GaCoFe6 (space group P4/mmm) was studied in r2SCAN, where its elongation of the equilibrium shape equals 1, its flatness of the equilibrium shape equals 1.077, its mean surface energy of the equilibrium shape equals 2.36 J/m², its formation energy of a 5 nm particle equals 0.111 eV per atom and its sphericity of the equilibrium shape equals 0.97.
Within r²SCAN+rVV10, Li2MgSi (space group P-43m) (remark: with most of the surface rearranged) is found to have an elongation of the equilibrium shape of 1, a flatness of the equilibrium shape of 1, a mean surface energy of the equilibrium shape of 0.83 J/m² and a formation energy of a 5 nm particle of -0.167 eV per atom.
Within r²SCAN+rVV10, AuBaLi2 (space group R3m) is found to have an elongation of the equilibrium shape of 1, a flatness of the equilibrium shape of 1.084, a share of the equilibrium shape on its main form of face of 25 %, a mean surface energy of the equilibrium shape of 0.55 J/m², a formation energy of a 5 nm particle of -0.259 eV per atom and a sphericity of the equilibrium shape of 0.97.
Within r²SCAN+rVV10, Ag2ZnSnTe4 (space group I-4) is found to have an elongation of the equilibrium shape of 1.02, a flatness of the equilibrium shape of 1, a mean surface energy of the equilibrium shape of 0.43 J/m², a formation energy of a 5 nm particle of -0.127 eV per atom, a sphericity of the equilibrium shape of 0.93 and a share of the equilibrium shape on {001} of 0.0 %.
Within r2SCAN, Nb5Sr2O9 (space group P4/mmm) is found to have an elongation of the equilibrium shape of 1, a flatness of the equilibrium shape of 1.15, a share of the equilibrium shape on its main form of face of 41 %, a mean surface energy of the equilibrium shape of 1.375 J/m², a formation energy of a 5 nm particle of -2.641 eV per atom and a sphericity of the equilibrium shape of 0.89.
Within r²SCAN+rVV10, SnSc3Te2 (space group Immm) is found to have an elongation of the equilibrium shape of 1.02, a flatness of the equilibrium shape of 1.074, a mean surface energy of the equilibrium shape of 0.69 J/m², a formation energy of a 5 nm particle of -0.998 eV per atom and a sphericity of the equilibrium shape of 0.83.
Within r²SCAN+rVV10, BaKPSe4 (space group Pnma) is found to have an elongation of the equilibrium shape of 1.03, a flatness of the equilibrium shape of 1.131, a share of the equilibrium shape on its main form of face of 42 %, a mean surface energy of the equilibrium shape of 0.29 J/m², a formation energy of a 5 nm particle of -1.138 eV per atom and a sphericity of the equilibrium shape of 0.89.
W7Ti (space group P4/mmm) was studied in r²SCAN+rVV10, where its elongation of the equilibrium shape equals 1, its flatness of the equilibrium shape equals 1, its mean surface energy of the equilibrium shape equals 3.90 J/m², its formation energy of a 5 nm particle equals 0.413 eV per atom and its sphericity of the equilibrium shape equals 0.96.
ScTiO (space group P4/nmm) was studied in r2SCAN, where its elongation of the equilibrium shape equals 1, its flatness of the equilibrium shape equals 1.173, its share of the equilibrium shape on its main form of face equals 46 %, its mean surface energy of the equilibrium shape equals 1.38 J/m² and its formation energy of a 5 nm particle equals -1.956 eV per atom.
TaTi4C4 (space group I4/m) was studied in r2SCAN, where its elongation of the equilibrium shape equals 1, its flatness of the equilibrium shape equals 1.14, its share of the equilibrium shape on its main form of face equals 62.7 %, its mean surface energy of the equilibrium shape equals 2.04 J/m², its formation energy of a 5 nm particle equals -0.681 eV per atom and its sphericity of the equilibrium shape equals 0.82.
YZrGa (space group I4/mmm) was studied in r2SCAN, where its elongation of the equilibrium shape equals 1, its flatness of the equilibrium shape equals 1.47, its share of the equilibrium shape on its main form of face equals 35 %, its mean surface energy of the equilibrium shape equals 1.22 J/m², its formation energy of a 5 nm particle equals -0.281 eV per atom and its sphericity of the equilibrium shape equals 0.90.
gamma-molybdenum monocarbide was studied in r2SCAN, where its elongation of the equilibrium shape equals 1.18, its flatness of the equilibrium shape equals 1, its share of the equilibrium shape on its main form of face equals 32.6 %, its mean surface energy of the equilibrium shape equals 3.50 J/m², its formation energy of a 5 nm particle equals 0.126 eV per atom and its sphericity of the equilibrium shape equals 0.95.
Within r²SCAN+rVV10, Y3HgSe2 (space group Immm) is found to have an elongation of the equilibrium shape of 1.01, a flatness of the equilibrium shape of 1.018, a share of the equilibrium shape on its main form of face of 52 %, a mean surface energy of the equilibrium shape of 0.94 J/m², a formation energy of a 5 nm particle of -1.368 eV per atom and a sphericity of the equilibrium shape of 0.85.
Within r²SCAN+rVV10, LaBaO (space group P4/nmm) is found to have an elongation of the equilibrium shape of 1, a flatness of the equilibrium shape of 1.23, a share of the equilibrium shape on its main form of face of 46 %, a mean surface energy of the equilibrium shape of 0.53 J/m², a formation energy of a 5 nm particle of -1.869 eV per atom and a sphericity of the equilibrium shape of 0.93.
HfMgSc2 (space group P4/mmm) was studied in r²SCAN+rVV10, where its elongation of the equilibrium shape equals 1, its flatness of the equilibrium shape equals 1.2, its share of the equilibrium shape on its main form of face equals 24.7 %, its mean surface energy of the equilibrium shape equals 1.44 J/m², its formation energy of a 5 nm particle equals 0.252 eV per atom and its sphericity of the equilibrium shape equals 0.94.
SrK2P4O12 (space group I-4) was studied in r2SCAN (remark: with most of the surface rearranged), where its elongation of the equilibrium shape equals 1, its flatness of the equilibrium shape equals 1.27, its share of the equilibrium shape on its main form of face equals 71 %, its mean surface energy of the equilibrium shape equals 0.42 J/m², its formation energy of a 5 nm particle equals -2.546 eV per atom and its sphericity of the equilibrium shape equals 0.89.